## clean (110) surface of molybdenum, reaction [C4H9S]* + MoCp2H2 → H* + [C4H9S]MoH(C5H5)2 (MoCp2H2 = bis(cyclopentadienyl)dihydridomolybdenum) at a full inhibitor layer of butanethiol (bound by BuSH → C4H9S* + ½ H2; 5.9 per nm²), in-plane cell area 1.54 nm², pressure of the gas 10 Pa
transition-state theory on r2SCAN+rVV10 results
remark: not checked against measurements; a higher saddle may lie on the way; from a constrained structure, not a true saddle; the top may be a constrained point on the way into the layer; with estimated vibrations
common logarithm of the net per-site reaction rate in s⁻¹ at 150 °C, competition from other reactions ignored: -54.3
common logarithm of the net per-site reaction rate in s⁻¹ at 250 °C, competition from other reactions ignored: -44.2
common logarithm of the net per-site reaction rate in s⁻¹ at 350 °C, competition from other reactions ignored: -37.2

## bare Co(0001), H2 adsorbed on a full inhibitor layer of 3-hexyne (bound by hexyne → C6H9* + ½ H2; 3.4 per nm²), 1.47 nm² cell
transition-state theory on r2SCAN+rVV10 results
remark: this method missed its lab check on layers' densities and losses
log10 A (s⁻¹), molecular desorption, 250 °C: 11.9
log10 of the molecular desorption rate constant in s⁻¹ at 150 °C: 12.4
log10 of the molecular desorption rate constant in s⁻¹ at 250 °C: 12.3
log10 of the molecular desorption rate constant in s⁻¹ at 350 °C: 12.2
log10 of the molecular desorption rate constant in s⁻¹ at 450 °C: 12.2

## amorphous HfO2 with 6.7×10¹⁴ OH/cm², reaction C4H11O3Si* + H2O → Si(nBu)(OH)3 + OH* at a full inhibitor layer of butyltrihydroxysilane (bound by Si(nBu)(OH)3 + OH* → SiC4H11O3* + H2O; 4.2 per nm²), simulation cell cross-section 1.19 nm²
r2SCAN+rVV10 results
remark: this method missed its lab check on layers' densities and losses; a higher saddle may lie on the way; a lower path may exist; one patch of a glass that a learned potential made; the reference surface relaxed to a lower form
E_TS − E_IS, with the adsorbed state as initial state (IS): 1.10 eV
ΔE‡ relative to the separated reactants: 0.22 eV

## clean (111) surface of copper, reaction Ru(EtCp)(dmpd) → C14H19Ru* + H* (by C-H scission; Ru(EtCp)(dmpd) = (2,4-dimethylpentadienyl)(ethylcyclopentadienyl)ruthenium) at a full inhibitor layer of acetylacetone (enol) (bound by Hacac → C5H7O2* + ½ H2; 2.7 per nm²), simulation cell cross-section 1.48 nm²
r2SCAN+rVV10 results
remark: an unconfirmed saddle; the inhibitors move aside, over an unknown barrier
C–H distance between the reacting atoms in the transition state: 1.76 Å
H–Cu distance between the reacting atoms in the transition state: 1.58 Å
C–Cu distance between the reacting atoms in the transition state: 2.08 Å

## clean (110) surface of tungsten, reaction C2H5S* → C2H5* + S* at a full inhibitor layer of diethyl disulfide (bound by Et2S2 → 2 C2H5S*; 2.7 per nm²), simulation cell cross-section 1.48 nm²
transition-state theory on optB88-vdW//r2SCAN+rVV10 results
remark: r2SCAN+rVV10 missed its lab check on layers' densities and losses; with estimated vibrations
k_B T² d ln k_fwd/dT at 250 °C: 0.26 eV
lg(k_forward/s⁻¹) at 250 °C: 10.6
log10 of the site-normalized forward reaction rate in s⁻¹ at 250 °C, treating the reaction as irreversible: 10.6

## GaN(0001) with every outermost Ga atom capped, 75% by OH and 25% by H2O, reaction O-H* + Hf(NMe2)4 → O-Hf(NMe2)3* + HNMe2 (with further changes of bonds; Hf(NMe2)4 = tetrakis(dimethylamido)hafnium), simulation cell cross-section 1.05 nm²
r2SCAN+rVV10 results
remark: other bonds change too; the polar slab has an unscreened field; the slab has a lower form
d(Hf–O) of the new bond in the product: 1.89 Å

## amorphous InGaZnO4 with 6.9×10¹⁴ OH/cm², reaction O-H* + Hf(OtBu)4 → O-Hf(OtBu)3* + tBuOH (Hf(OtBu)4 = tetrakis(tert-butoxo)hafnium), simulation cell cross-section 2.33 nm²
rev-vdW-DF2//r2SCAN+rVV10 results
remark: r2SCAN+rVV10 missed its lab check on barriers; one patch of a glass that a learned potential made; the slab has a lower form
ΔE‡ relative to the separated reactants: -2.08 eV

## amorphous SiO2 with 4.1×10¹⁴ OH/cm², reaction C8H18O3P* + H2O → OctPO3H2 + OH* at a full inhibitor layer of octylphosphonic acid (bound by OctPO3H2 + OH* → PC8H18O3* + H2O; 4.1 per nm²), simulation cell cross-section 1.45 nm²
r2SCAN+rVV10 results
remark: this method missed its lab check on layers' densities and losses; one patch of a glass that a learned potential made; the reference surface relaxed to a lower form; the slab has a lower form
reaction energy from the separated reactants to the adsorbed products: -0.35 eV
ΔE_r for non-interacting reactants going to non-interacting products: 1.17 eV
desorption energy E_des of the gas-phase product: 1.52 eV

## amorphous Si3N4 with 4.3 NH2 and 4.3 NH per nm², reaction N-H* + MoCp2H2 → N-MoH(C5H5)2* + H2 (MoCp2H2 = bis(cyclopentadienyl)dihydridomolybdenum) at a full inhibitor layer of acetic acid (bound by AcOH + NH2* → C2H3O2* + NH3; 4.3 per nm²), less one molecule per cell,, 1.16 nm² cell
HSE06-D3(BJ)//r2SCAN+rVV10 results
remark: not checked against measurements; its edge-sharing tetrahedra may be unusually reactive; one patch of a glass that a learned potential made; the slab has a lower form
reaction energy from the separated reactants to the adsorbed products: 0.89 eV
ΔE_r for non-interacting reactants going to non-interacting products: 0.99 eV

## bare Ru(0001), tris(tert-butoxy)(hydroxy)silane adsorbed on a full inhibitor layer of (dimethylamino)trimethylsilane (bound by SiMe3(NMe2) → SiC5H14N* + ½ H2; 1.9 per nm²), 1.57 nm² cell
transition-state theory on r2SCAN+rVV10 results
remark: not checked against measurements; with estimated vibrations
log10 A (s⁻¹), molecular desorption, 250 °C: 19.7

## Ge(100)-(2×1):H with one H per dimer atom, reaction Ge-H* + HfCl4 → Ge-HfCl3* + HCl, simulation cell cross-section 1.28 nm²
r2SCAN+rVV10 results
remark: not checked against measurements
reaction energy from the separated reactants to the adsorbed products: 0.72 eV
ΔE_r for non-interacting reactants going to non-interacting products: 1.15 eV
desorption energy E_des of the gas-phase product: 0.43 eV

## distorted bare cubic TaN(100) surface, reaction butanal → C4H7O* + H* (by C-H scission, with the H going to the surface's N), simulation cell cross-section 1.54 nm²
RPBE//r2SCAN+rVV10 results
remark: not checked against measurements; its electronic state is in doubt; the ideal slab's distortion is peculiar to this cell
reaction energy from the separated reactants to the adsorbed products: 0.12 eV

## Si0.5Ge0.5(100), with OH on each dimer's Si and H on its Ge, on alternate sides of the row, reaction Ru(tmm)(CO)3 → Ru(tmm)(CO)2* + CO (Ru(tmm)(CO)3 = tricarbonyl(trimethylenemethane)ruthenium), 1.22 nm² cell, gas at 10 Pa
transition-state theory on optB88-vdW//r2SCAN+rVV10 results
remark: r2SCAN+rVV10 missed its lab check on sticking probabilities; one random arrangement of the alloy; with estimated vibrations
log10 of the rate constant from the adsorbed state in s⁻¹ at 250 °C: -2.9

## Si(100)-(2×1):H with one H per dimer atom, bis(acetylacetonato)dioxomolybdenum adsorbed, in-plane cell area 2.36 nm², pressure of the gas 10 Pa
transition-state theory on r2SCAN+rVV10 results
remark: not checked against measurements
log10 of the equilibrium fractional coverage of the molecular (non-dissociated) precursor state at 250 °C, ignoring its reactions: -7.2

## TiN(111) capped by 1 ML O in the next-layer N positions, with one in three O bearing H, reaction O-[C6H11]* + HfCl4 → O-HfCl3* + [C6H11]Cl at a full inhibitor layer of 3-hexyne (bound by hexyne + H* → C6H11*; 3.1 per nm²), less one molecule per cell,, in-plane cell area 1.62 nm², pressure of the gas 10 Pa
transition-state theory on r2SCAN+rVV10 results
remark: not checked against measurements; from a constrained structure, not a true saddle; the final products' energy is unknown; with estimated vibrations
common logarithm of the net per-site reaction rate in s⁻¹ at 150 °C, competition from other reactions ignored: -38.7
common logarithm of the net per-site reaction rate in s⁻¹ at 250 °C, competition from other reactions ignored: -31.6
common logarithm of the net per-site reaction rate in s⁻¹ at 350 °C, competition from other reactions ignored: -26.8

## hydroxylated hexagonal La2O3(0001) (10.0 OH/nm²), reaction [C4H9S]* + Hf(NMe2)4 → NMe2* + [C4H9S]Hf(NMe2)3 (Hf(NMe2)4 = tetrakis(dimethylamido)hafnium) at a full inhibitor layer of butanethiol (bound by BuSH + OH* → C4H9S* + H2O; 5.8 per nm²), less one molecule per cell,, in-plane cell area 1.20 nm², pressure of the gas 10 Pa
transition-state theory on rev-vdW-DF2//r2SCAN+rVV10 results
remark: not checked against measurements; from a constrained structure, not a true saddle; other bonds change too; the slab has a lower form; the surface has many forms, and lower ones may exist; with estimated vibrations
Arrhenius activation energy of the reaction from the adsorbed state at 250 °C: 4.48 eV
log10 of the rate constant from the adsorbed state in s⁻¹ at 250 °C: -35.9
log10 of the reactive sticking probability at 250 °C: -50.1

## clean (110) surface of tantalum, reaction Hf(NMe2)4 → HfC6H18N3* + C2H5N* + H* (in which further bonds part too; Hf(NMe2)4 = tetrakis(dimethylamido)hafnium), in-plane cell area 1.23 nm², pressure of the gas 10 Pa
transition-state theory on r2SCAN+rVV10 results
remark: this method missed its lab check on sticking probabilities; crowded by its periodic images; other bonds change too; with estimated vibrations
common logarithm of the net per-site reaction rate in s⁻¹ at 150 °C, competition from other reactions ignored: 4.1
common logarithm of the net per-site reaction rate in s⁻¹ at 250 °C, competition from other reactions ignored: 4.1
common logarithm of the net per-site reaction rate in s⁻¹ at 350 °C, competition from other reactions ignored: 4.0
common logarithm of the net per-site reaction rate in s⁻¹ at 450 °C, competition from other reactions ignored: 4.0

## clean (111) surface of rhodium, reaction [C4H9S]* + HfCl4 → Cl* + [C4H9S]HfCl3 at a full inhibitor layer of butanethiol (bound by BuSH → C4H9S* + ½ H2; 7.0 per nm²), in-plane cell area 0.99 nm², pressure of the gas 10 Pa
transition-state theory on rev-vdW-DF2//r2SCAN+rVV10 results
remark: not checked against measurements; an inhibitor lifts off the surface, over an unknown barrier; from a constrained structure, not a true saddle; its electronic state is in doubt; r2SCAN+rVV10's magnetism here may be an artefact; with estimated vibrations
Arrhenius activation energy of the reaction from the adsorbed state at 250 °C: 3.77 eV
log10 of the rate constant from the adsorbed state in s⁻¹ at 250 °C: -24.2
log10 of the reactive sticking probability at 250 °C: -39.6

## amorphous MoO3 with 4.1 OH per nm² (a model of molybdenum's native oxide), carrying the product of O-H* + Ru(tmm)(CO)3 → O-Ru(CO)3(tmm·H)*, H2 adsorbed, in-plane cell area 1.46 nm², pressure of the gas 10 Pa
transition-state theory on optB88-vdW//r2SCAN+rVV10 results
remark: not checked against measurements; one patch of a glass that a learned potential made
log10 of the equilibrium fractional coverage of the molecular (non-dissociated) precursor state at 250 °C, ignoring its reactions: -6.1

## Ru(0001) bearing a full H adlayer in fcc hollows versus amorphous HfO2 with 6.7 OH per nm², initial uptake of tetrakis(dimethylamido)hafnium with no inhibitor, partial pressure of the precursor: 10 Pa
transition-state theory on optB88-vdW//r2SCAN+rVV10 (no better than guessing on published processes) results
remark: r2SCAN+rVV10 missed its lab check on sticking probabilities; first steps on ideal surfaces, not a film's selectivity; one patch of a glass that a learned potential made; the limits are for a further step that takes 1 s or no time; this approach missed its lab check on selectivity; uptake on H-covered Ru is rough
lower limit of the decimal logarithm of the uptake rate on Ru covered with H relative to that on HfO2 at 150 °C: -5.1
lower limit of the decimal logarithm of the uptake rate on Ru covered with H relative to that on HfO2 at 250 °C: -6.5
lower limit of the decimal logarithm of the uptake rate on Ru covered with H relative to that on HfO2 at 350 °C: -6.4
upper limit of log10 of the uptake rate on H-covered Ru over that on HfO2 at 150 °C: -0.2
upper limit of log10 of the uptake rate on H-covered Ru over that on HfO2 at 250 °C: -1.1
upper limit of log10 of the uptake rate on H-covered Ru over that on HfO2 at 350 °C: -1.9

## hydroxylated wurtzite ZnO(0001) (5.6 bridging OH/nm²), reaction Ru(dmbd)(CO)3 → Ru(dmbd)(CO)2* + CO (Ru(dmbd)(CO)3 = tricarbonyl(2,3-dimethylbutadiene)ruthenium), simulation cell cross-section 1.08 nm²
optB88-vdW//r2SCAN+rVV10 results
remark: r2SCAN+rVV10 missed its lab check on barriers; a lower, reacted state exists; the polar slab has an unscreened field
E_TS − E_IS, with the adsorbed state as initial state (IS): 1.25 eV

## clean (111) surface of platinum, reaction Ru(dmpd)2 → Ru(dmpd)* + dmpd* (Ru(dmpd)2 = bis(2,4-dimethylpentadienyl)ruthenium), simulation cell cross-section 1.07 nm²
r2SCAN+rVV10 results
remark: not checked against measurements; its electronic state is in doubt
reaction energy from the separated reactants to the adsorbed products: -3.84 eV

## TiC(100) (clean surface), reaction Ru(tmm)(CO)3 → C7H5O3Ru* + H* (by C-H scission; Ru(tmm)(CO)3 = tricarbonyl(trimethylenemethane)ruthenium), in-plane cell area 1.21 nm², pressure of the gas 10 Pa
transition-state theory on rev-vdW-DF2//r2SCAN+rVV10 results
remark: this method missed its lab check on sticking probabilities; a lower, reacted state exists; the product can fall back, so it assumes a further step that takes 1 s; with estimated vibrations
common logarithm of the net per-site reaction rate in s⁻¹ at 150 °C, competition from other reactions ignored: -16.6
common logarithm of the net per-site reaction rate in s⁻¹ at 250 °C, competition from other reactions ignored: -16.2
common logarithm of the net per-site reaction rate in s⁻¹ at 350 °C, competition from other reactions ignored: -16.3
common logarithm of the net per-site reaction rate in s⁻¹ at 450 °C, competition from other reactions ignored: -16.4

## wurtzite CoO(0001) with 5.7 bridging OH per nm² (a model of cobalt's native oxide), carrying the product of Ru(EtCp)2 → C14H17Ru* + H* (by C-H scission, and then H2O leaves to the gas, taking the surface's OH with it), reaction Ru(EtCp)(C7H8)* + H2 → RuH(C7H8)* + EtCpH, simulation cell cross-section 1.40 nm²
r2SCAN+rVV10 results
remark: not checked against measurements; the precursor's own reaction is doubtful
reaction energy from the separated reactants to the adsorbed products: 1.22 eV
ΔE, separated reactants → separated products, annealed surface: 1.58 eV